the gas-phase reaction W(NMe2)5 → W(NMe2)4 + NMe2; a collision-limit estimate on ωB97M-V//PBE0-D3(BJ) (remark: not checked against measurements); log10 of an upper bound on the high-pressure rate constant in s⁻¹ (200 °C): -0.7; log10 of an upper bound on the high-pressure rate constant in s⁻¹ (300 °C): 2.9; log10 of an upper bound on the high-pressure rate constant in s⁻¹ (400 °C): 5.3
monoclinic-phase HfO$_2$($\bar{1}$11) with no adsorbates, reaction HfCl3* → HfCl2* + Cl* (further dissociation; following HfCl4 → HfCl3* + Cl*; the grafted Hf is bonded to two O of the surface), 1.31 nm² cell; transition-state theory on ωB97M-V//r²SCAN+rVV10 (remark: not checked against measurements); log10 of the rate constant of crossing the barrier in s⁻¹ (from the start of the path, 100 °C): 4.2; log10 of the rate constant of crossing the barrier in s⁻¹ (from the start of the path, 200 °C): 5.9; log10 of the rate constant of crossing the barrier in s⁻¹ (from the start of the path, 300 °C): 7.0; log10 of the rate constant of crossing the barrier in s⁻¹ (from the start of the path, 400 °C): 7.7
zinc-blende aluminium phosphide, hydrogen atom occupying a phosphorus lattice site, charge +2, H relaxed off the site, no free-carrier scattering, 1e20 defects/cm³; PBEsol (partly with r²SCAN force constants) + T-matrix and Boltzmann transport (remark: the same calculation in r2SCAN missed its lab check on dopants that give free carriers; the defect's scattering is probably a little low); lattice thermal conductivity at 300 K (free paths limited by boundaries to 20 nm): 8.11 W/(m K); lattice thermal conductivity at 300 K (free paths limited by boundaries to 100 nm): 13.8 W/(m K); lattice thermal conductivity at 300 K (free paths limited by boundaries to 1000 nm): 21.4 W/(m K)
layered hexagonal AlN co-doped with 8.33 cat% Mg and 8.33 cat% Zr, held flat, stress-free, one quasi-random Al40Mg4Zr4N48 cell; r²SCAN+rVV10; effective coordination number of Al: 4.5; mean bond length of Al: 1.952 Å; effective coordination number of Mg: 4.9; mean bond length of Mg: 2.083 Å; effective coordination number of Zr: 4.8; mean bond length of Zr: 2.088 Å
the gas-phase dissociation Al(EtCp)Me → AlMe + EtCp; B2GP-PLYP-D3(BJ)//ωB97X-D3(BJ) (remark: not checked against measurements); bond dissociation energy at 0 K: 1.98 eV
amorphous In-Ga-Zn-O (In:Ga:Zn = 4:2:3), In atom (bonded to 6 O; 3.52 Å from the defect) at interstitial H (charge -1; as a hydroxyl; nearest metals Zn at 2.4 Å, Ga at 2.5 Å, Zn at 3.0 Å, In at 3.2 Å and Ga at 3.3 Å); HSE06 on r²SCAN geometries (remark: such values missed their lab check, which had only other elements; a learned potential made the glass; it may ionize in a larger cell; metals trap two of the electrons, and in HSE06 such forms are almost never as stable as charge +1; includes a lasting rearrangement of the glass); quadrupole coupling C_Q of ¹¹⁵In: -361 MHz
the aqueous cleavage of the Si-Si bond of SiH2-SiH2 in the ring SiH2(SiH2)3 (a cluster model of amorphous silicon) by HF, 3 further explicit waters, etchant at 1 mol/L, associative path; ωB97M-V/C-PCM//B3LYP-D4 (remark: this method missed its lab check); Gibbs energy of the reactant complex relative to the separated reactants (25 °C): 31.5 kJ/mol; Gibbs energy of the first transition state relative to the separated reactants (Si-F forms and 2 H transfers, 25 °C): 86.5 kJ/mol; Gibbs energy of the first intermediate relative to the separated reactants (adduct, 25 °C): 84.3 kJ/mol; Gibbs energy of the second transition state relative to the separated reactants (Si-Si breaks, 25 °C): 86.5 kJ/mol; Gibbs energy of the second intermediate relative to the separated reactants (with the bond broken and a new group on the center, 25 °C): 68.7 kJ/mol; Gibbs energy of the third transition state relative to the separated reactants (2 H transfers, 25 °C): 73.1 kJ/mol
indium(III) phosphide (F$\bar{4}$3m, #216), under a constant hydrostatic tension of 2 GPa; PBEsol; lattice constant a: 5.942 Å; vs lab value: InP (cubic, F-43m) at ambient pressure: a = 5.86 Å
polar orthorhombic (Pca21) ZrO$_2$ with Si on 6.25% of the cation sites, (001) film at -2% biaxial strain, one quasi-random Zr30Si2O64 cell, uniform polarization reversal with oxygen crossing the cation planes, through Pbcm; r2SCAN (remark: the same calculation in r2SCAN+rVV10 missed its lab check; real films switch at far lower fields); intrinsic coercive field from the path's steepest slope (forward): 30.2 MV/cm; intrinsic coercive field from the path's steepest slope (backward): 15.0 MV/cm
GaN with 12.5% cation-site B doping in the layered-hexagonal (h-BN-type) phase, layers held planar, stress-free, one quasi-random Ga42B6N48 cell; PBEsol (remark: not checked against measurements); lattice constant a: 3.169 Å; lattice constant c: 5.072 Å
W (Im-3m), free-standing 0.76 nm diameter [100] nanowire, 9 atoms per repeat, 300 K, current along the wire; RPBE on rescaled r²SCAN geometries (remark: not checked against measurements); ballistic conductance (Fermi level shifted by -0.2 eV): 9.50 G₀; ballistic conductance (Fermi level shifted by -0.1 eV): 11.9 G₀; ballistic conductance (Fermi level shifted by +0.1 eV): 11.2 G₀; ballistic conductance (Fermi level shifted by +0.2 eV): 9.30 G₀
a-InGaZnO$_4$ at a low density of 5.24 g/cm³, In atom (bonded to 5 O; to 6 O without the defect; 3.39 Å from the defect) at an O vacancy (charge +2; the missing O was bonded to 1 Ga and 2 Zn; nearest metals Zn at 2.1 Å, Zn at 3.1 Å, Zn at 3.3 Å, Zn at 3.4 Å and In at 3.4 Å); r2SCAN (remark: such values missed their lab check, which had only other elements; a learned potential made the glass; includes a lasting rearrangement of the glass); quadrupole coupling C_Q of ¹¹⁵In: -253 MHz; field-gradient asymmetry η: 0.43
H-terminated Si(110) (one H per top-layer Si atom), reaction Si-H* + PCl3 → Si-PCl2* + HCl, 1.25 nm² cell; rev-vdW-DF2//r²SCAN+rVV10 (remark: r2SCAN+rVV10 missed its lab check on barriers); activation barrier (from the adsorbed state): 1.82 eV; transition-state energy (relative to the separated reactants): 1.52 eV
TiN(100) (clean surface), butylsilane adsorbed, 1.16 nm² cell, gas at 10 Pa; transition-state theory on r²SCAN+rVV10 (remark: not checked against measurements); log10 of the equilibrium fractional coverage by the intact molecule, ignoring reactions (250 °C): -3.5
wurtzite AlN doped with 16.7% Lu on the cation sites, (0001) film at -2% biaxial strain, one quasi-random Al40Lu8N48 cell, single domain; LDA (remark: not checked against measurements); elastic constant C11: 351 GPa; elastic constant C12: 165 GPa; elastic constant C13: 133 GPa; elastic constant C33: 328 GPa; elastic constant C44: 86 GPa
gas-phase dissociative electron attachment e⁻ + MoPhCl5 → MoPhCl4 + Cl⁻; B2GP-PLYP-D3(BJ)//ωB97X-D3(BJ) (remark: not checked against measurements); thermochemical threshold energy at 0 K: -2.08 eV
Cl atom adsorbed on Ru(0001) at an O precoverage of 11.8 nm⁻², 1.02 nm² cell; RPBE//rev-vdW-DF2 (remark: the same calculation in rev-vdW-DF2 missed its lab check on clean surfaces); adsorption energy (negative if bound): -2.29 eV; change in adsorption energy from the clean surface (positive if weaker): 1.10 eV
amorphous Ga-Zn mixed oxide with a molar Ga-to-Zn ratio of 1:2, Zn atom (neighbours O at 1.90, 1.98 and 2.10 Å; H at 1.68 Å; nearest metal Zn at 2.78 Å; 1.68 Å from the defect) at an O vacancy holding one H (charge 0; as H on metal; the missing O was bonded to 1 Ga and 3 Zn; nearest metals Ga at 2.0 Å, Zn at 2.0 Å, Zn at 2.3 Å, Zn at 2.6 Å and Ga at 3.5 Å); LAK on r²SCAN geometries (remark: not checked against measurements; a learned potential made the glass; the isotropic part lacks core polarization; this form is never the stable one in HSE06); isotropic ⁶⁷Zn hyperfine coupling: 16.4 MHz; principal ⁶⁷Zn hyperfine value (smallest in size): 14.8 MHz; principal ⁶⁷Zn hyperfine value (middle in size): 15.2 MHz; principal ⁶⁷Zn hyperfine value (largest in size): 19.1 MHz
one N atom replacing one O atom in amorphous In-Ga-Zn oxide (In:Ga:Zn atomic ratio 1:1:4), at an O site originally bonded to Zn at 1.87 Å, Zn at 1.92 Å, Zn at 1.93 Å, In at 2.24 Å; DD-PBE0 (remark: a learned potential made the glass; not checked against measurements, and a related check on crystals missed; one site in one model); transition level below conduction band (+1/-1): 1.02 eV; transition level above valence band (+1/-1): 2.23 eV
the aqueous cleavage of the Si-Si bond of SiH2(OH)-Si(SiH3)2GeH3 (a cluster model of SiGe) by OH⁻, 3 further explicit waters, etchant at 1 mol/L, associative path; PBE0-D3(BJ)/SMD//B3LYP-D4 (remark: this method missed its lab check); Gibbs energy barrier at 25 °C (largest rise from the reactants or any minimum reached first): 61.3 kJ/mol; log10 of the Eyring rate per bond in s⁻¹ (25 °C, 1 mol/L of etchant): 2.1
substitutional Cl on the Al sublattice at the Σ9 (221)/[1$\bar{1}$0] STGB in CsCl-type NiAl, substituting for Al 0.2 Å from the boundary plane, one solute atom per 0.74 nm²; r2SCAN (remark: not checked against measurements); segregation energy from a substitutional site in bulk NiAl (negative if bound): -1.60 eV
scandium monosilicide (Cmcm, #63), 0.2 at.% excess Si; RPBE + transition-state theory with r²SCAN vibrations (remark: the same calculation in r2SCAN missed its lab check on diffusion in compounds; a lower path may exist); Arrhenius activation energy at 300 °C of the net-transport (not tracer) diffusivity of Sc (along b): 2.29 eV; log10 of the net-transport (not tracer) diffusivity of Sc in cm²/s at 100 °C (along b): -35.4; log10 of the net-transport (not tracer) diffusivity of Sc in cm²/s at 300 °C (along b): -24.6; log10 of the net-transport (not tracer) diffusivity of Sc in cm²/s at 400 °C (along b): -21.6
zinc blende GaN with Zn on 25% of the cation sites and Hf on 25% of the cation sites, stress-free, one quasi-random Ga24Zn12Hf12N48 cell; r2SCAN (remark: not checked against measurements); lattice constant a: 4.634 Å
SiFCl⁻ formation by electron attachment to gas-phase SiFClBr with loss of a neutral bromine atom; r²SCAN-D4//ωB97X-D3(BJ) (remark: not checked against measurements); thermochemical threshold energy at 0 K: 1.47 eV